compound & symmetry & method & result & lab value \\
\hline
TaWMo3 & Cm & PET-OMat-S (machine-learned potential) & Voigt–Reuss–Hill shear modulus 103.1 GPa; Young's modulus (Voigt–Reuss–Hill average) 271.9 GPa; VRH Poisson's ratio 0.318; longitudinal wave speed cL in a polycrystal 5.389 km s⁻¹; vt (polycrystal) 2.784 km s⁻¹; θD^el 366.1 K & - \\
Al3N2P & Imm2 & MACE-MPA-0+D3(BJ) (machine-learned potential) & Voigt–Reuss–Hill shear modulus 73.13 GPa; Young's modulus (Voigt–Reuss–Hill average) 189.4 GPa; VRH Poisson's ratio 0.295; estimated Vickers hardness (empirical correlation) 11.04 GPa; longitudinal wave speed cL in a polycrystal 9.146 km s⁻¹; vt (polycrystal) 4.935 km s⁻¹ & - \\
YScInN3 & P3m1 & r2SCAN meta-GGA & Voigt–Reuss–Hill shear modulus 109.5 GPa; Young's modulus (Voigt–Reuss–Hill average) 274.8 GPa; second-order elastic constant C11 360.2 GPa; second-order elastic constant C12 111.8 GPa; second-order elastic constant C13 93.41 GPa & - \\
MgZnSi2O6 & R3 & DFT (PBE) & Voigt–Reuss–Hill shear modulus 94.46 GPa; Young's modulus (Voigt–Reuss–Hill average) 241.9 GPa; second-order elastic constant C11 410.3 GPa; second-order elastic constant C12 142.2 GPa; second-order elastic constant C13 71.15 GPa; second-order elastic constant C33 301.9 GPa & - \\
Ag2Ni3Sn2 & C2/m & PET-OMat-S (machine-learned potential) & Voigt–Reuss–Hill shear modulus 18.62 GPa; Young's modulus (Voigt–Reuss–Hill average) 52.12 GPa; VRH Poisson's ratio 0.400; longitudinal wave speed cL in a polycrystal 3.611 km s⁻¹; vt (polycrystal) 1.478 km s⁻¹; θD^el 191.8 K & - \\
W4Mo3 & I4/mmm & DFT (PBEsol) & Voigt–Reuss–Hill shear modulus 141.2 GPa; Young's modulus (Voigt–Reuss–Hill average) 367.1 GPa; second-order elastic constant C11 520.1 GPa; second-order elastic constant C12 203.1 GPa; second-order elastic constant C13 193.6 GPa; second-order elastic constant C33 526.5 GPa & - \\
Na2ZnGeO4 & C2/m & SevenNet-l3i5 (machine-learned potential) & Voigt–Reuss–Hill shear modulus 56.19 GPa; Young's modulus (Voigt–Reuss–Hill average) 143.9 GPa; VRH Poisson's ratio 0.281; longitudinal wave speed cL in a polycrystal 6.235 km s⁻¹; vt (polycrystal) 3.442 km s⁻¹; θD^el 515.7 K & - \\
HfIrSi2 & Pmn21 & PET-OMat-S (machine-learned potential) & Voigt–Reuss–Hill shear modulus 53.89 GPa; Young's modulus (Voigt–Reuss–Hill average) 146.6 GPa & - \\
MoWPt4NiSi5 & Pm & SevenNet-l3i5 (machine-learned potential) & Voigt–Reuss–Hill shear modulus 46.78 GPa; Young's modulus (Voigt–Reuss–Hill average) 129.7 GPa; maximum zone-centre phonon frequency ω_max of the modelled cell 394.7 cm⁻¹; ΔE_mix vs. Pm Mo2Pt4NiSi5 and Pm W2Pt4NiSi5 -6.976 meV per atom; VRH Poisson's ratio 0.386; longitudinal wave speed cL in a polycrystal 4.628 km s⁻¹ & - \\
In3Ga2P3As2 & Imm2 & DFT (PBE) & Voigt–Reuss–Hill shear modulus 33.62 GPa; Young's modulus (Voigt–Reuss–Hill average) 84.91 GPa & - \\
CsRb3WSeO6 & P3 & PET-OMat-S+D3(BJ) (machine-learned potential) & Voigt–Reuss–Hill shear modulus 6.71 GPa; Young's modulus (Voigt–Reuss–Hill average) 18.20 GPa; second-order elastic constant C11 34.93 GPa; second-order elastic constant C12 17.21 GPa; second-order elastic constant C13 15.54 GPa; second-order elastic constant C33 25.57 GPa & - \\
Ba6PbSnO2 & P4/mmm & SevenNet-0+D3(BJ) (machine-learned potential) & Voigt–Reuss–Hill shear modulus 17.02 GPa; Young's modulus (Voigt–Reuss–Hill average) 44.96 GPa; second-order elastic constant C11 63.49 GPa; second-order elastic constant C12 31.08 GPa; second-order elastic constant C13 31.05 GPa; second-order elastic constant C33 63.37 GPa & - \\
InGa5As6 & Pm & DFT (PBEsol) & Voigt–Reuss–Hill shear modulus 39.01 GPa; Young's modulus (Voigt–Reuss–Hill average) 97.79 GPa & - \\
SrPb2Ti3O9 & P4mm & DFT (PBE) & Voigt–Reuss–Hill shear modulus 34.20 GPa; Young's modulus (Voigt–Reuss–Hill average) 86.11 GPa; second-order elastic constant C11 208.5 GPa; second-order elastic constant C12 89.95 GPa & - \\
Bi2TaSbO8 & Immm & DFT (PBE) & Voigt–Reuss–Hill shear modulus 58.90 GPa; Young's modulus (Voigt–Reuss–Hill average) 155.8 GPa; maximum zone-centre phonon frequency ω_max of the modelled cell 703.7 cm⁻¹; VRH Poisson's ratio 0.322; longitudinal wave speed cL in a polycrystal 5.294 km s⁻¹; vt (polycrystal) 2.711 km s⁻¹ & - \\
K2Bi2SnS6 & P-31m & DFT-LDA & Voigt–Reuss–Hill shear modulus 18.20 GPa; Young's modulus (Voigt–Reuss–Hill average) 46.74 GPa; maximum zone-centre phonon frequency ω_max of the modelled cell 274.0 cm⁻¹; VRH Poisson's ratio 0.284; longitudinal wave speed cL in a polycrystal 3.611 km s⁻¹; vt (polycrystal) 1.984 km s⁻¹ & - \\
PbSn4SeTe4 & I4/mmm & PET-OMat-S (machine-learned potential) & Voigt–Reuss–Hill shear modulus 19.68 GPa; Young's modulus (Voigt–Reuss–Hill average) 50.70 GPa; second-order elastic constant C11 66.54 GPa; second-order elastic constant C12 44.91 GPa; second-order elastic constant C13 8.41 GPa; second-order elastic constant C33 102.2 GPa & - \\
rock-salt aluminum arsenide & - & GFN1-xTB (tight binding) & Voigt–Reuss–Hill shear modulus 32.45 GPa; Young's modulus (Voigt–Reuss–Hill average) 87.08 GPa; second-order elastic constant C11 200.4 GPa; second-order elastic constant C12 37.42 GPa; second-order elastic constant C44 15.54 GPa; VRH Poisson's ratio 0.342 & AlAs (F-43m): shear modulus = 44 GPa, Young's modulus = 116 GPa, Poisson's ratio = 0.27 \\
AlN (aluminum nitride) & P-6m2 & rev-vdW-DF2 & Voigt–Reuss–Hill shear modulus 49.61 GPa; Young's modulus (Voigt–Reuss–Hill average) 128.5 GPa; second-order elastic constant C11 404.6 GPa; second-order elastic constant C12 278.3 GPa; second-order elastic constant C13 32.30 GPa; second-order elastic constant C33 38.63 GPa & AlN (P63mc): shear modulus = 130.8 GPa; AlN (hexagonal, P63mc): Young's modulus = 350 GPa (ceramic, approximate) \\
In4Ga2Al2SbAs7 & Amm2 & MACE-MPA-0 (machine-learned potential) & Voigt–Reuss–Hill shear modulus 24.67 GPa; Young's modulus (Voigt–Reuss–Hill average) 64.56 GPa; maximum zone-centre phonon frequency ω_max of the modelled cell 313.1 cm⁻¹; ΔE_mix vs. Pmm2 In2GaAlSb4 and Pmm2 In2GaAlAs4 6.078 meV per atom & - \\
CsSrCl3 (cesium strontium chloride) & Cmcm & MACE-MPA-0 (machine-learned potential) & Voigt–Reuss–Hill shear modulus 7.63 GPa; Young's modulus (Voigt–Reuss–Hill average) 19.95 GPa; VRH Poisson's ratio 0.307; longitudinal wave speed cL in a polycrystal 3.022 km s⁻¹; vt (polycrystal) 1.594 km s⁻¹; θD^el 160.5 K & - \\
Al8As7Sb & C2 & GFN1-xTB (tight binding) & Voigt–Reuss–Hill shear modulus 26.42 GPa; Young's modulus (Voigt–Reuss–Hill average) 70.13 GPa; VRH Poisson's ratio 0.327; estimated Vickers hardness (empirical correlation) 3.990 GPa & - \\
SnPb3Ge4 & I-42m & PET-OMAD-S (machine-learned potential) & Voigt–Reuss–Hill shear modulus 15.09 GPa; Young's modulus (Voigt–Reuss–Hill average) 40.56 GPa; second-order elastic constant C11 55.90 GPa; second-order elastic constant C12 37.24 GPa; second-order elastic constant C13 37.13 GPa; second-order elastic constant C33 56.03 GPa & - \\
CdZn3S3Se & Cm & MACE-MPA-0+D3(BJ) (machine-learned potential) & Voigt–Reuss–Hill shear modulus 23.74 GPa; Young's modulus (Voigt–Reuss–Hill average) 63.84 GPa; VRH Poisson's ratio 0.345 & - \\